{"formula": "PtIn2", "sg": "I4/mcm, tetragonal", "case": "in the RhIn2 lattice", "xc": "r2SCAN", "bulk modulus K [GPa]": 90}
{"formula": "Hf2ScN", "sg": "P6_3/mmc, hexagonal", "case": "biaxially strained by +3% in the (10-10) plane", "xc": "PBEsol", "near-Fermi-level density of states (DOS, window half-width ≈ 0.2 eV) [states/eV per atom]": 1.125, "energy relative to the unstrained structure [meV atom⁻¹]": 23.86, "direction-averaged in-plane stress σ_ip (positive for tension) [GPa]": 7.140}
{"formula": "Zr3CN2", "sg": "P-3m1, trigonal", "xc": "PET-OMat-S (machine-learned potential)", "formation energy [eV/atom]": -1.43}
{"formula": "ordered Ta0.5Nb0.5N", "sg": "Pc, monoclinic", "xc": "PBEsol", "remark": "doubtful", "directional harmonic mean hole mass ⟨1/m_h*⟩⁻¹ [m0]": 0.175}
{"formula": "FeAlSn", "sg": "I4mm", "case": "+2.25% biaxial strain in the (001) plane", "xc": "PBEsol", "remark": "doubtful", "energy relative to the unstrained structure [meV atom⁻¹]": 6.955}
{"formula": "Ni3In2Bi", "sg": "P6/mmm, hexagonal", "case": "biaxially strained by +2.25% in the (0001) plane", "xc": "HSE06", "calculated electronic band gap [eV]": 0.00}
{"formula": "Ag5Se2Cl", "sg": "C2/m, monoclinic", "xc": "HSE06", "formation energy [eV/atom]": -0.25}
{"formula": "ordered Rb0.5Cs0.5AgTe", "sg": "P-3m1, trigonal", "xc": "r2SCAN", "average volume per atom [Å³ per atom]": 36.2}
{"formula": "PtPd3Ni4", "sg": "Cm", "case": "no spin", "xc": "N12", "near-Fermi-level density of states (DOS, window half-width ≈ 0.4 eV) [states/eV per atom]": 2.100}
{"formula": "K5AgO2Se", "sg": "P4/mmm, tetragonal", "case": "uniaxial strain ε = +1% along [001]", "xc": "PBEsol", "energy relative to the unstrained structure [meV atom⁻¹]": 0.429, "σ_uniaxial (tensile > 0) [GPa]": 0.509}
{"formula": "Al2SbBi", "sg": "P-4m2, tetragonal", "case": "in the Ga2SbBi lattice", "xc": "r2SCAN", "isotropic shear modulus μ (Hill approximation) [GPa]": 29.57, "Hill-averaged Young's modulus [GPa]": 74.86, "elastic tensor component C11 [GPa]": 98.41, "elastic tensor component C12 [GPa]": 21.94, "elastic tensor component C13 [GPa]": 39.71}
{"formula": "Nb3Ru3Ge2Si", "sg": "P31m, trigonal", "xc": "PBEsol", "average volume per atom [Å³ per atom]": 14.9}